Simulation summary

PdNiGe2 (space group Pmn2_1)
functional: DFT-PBEsol
energy of formation: -0.4 eV per atom